Computed values

Formula; Symmetry; Method; Theoretical E_g (direct) [eV]; Theoretical band gap with SOC [eV]
CaGeCl4; C2; HSE06; 4.60; 4.19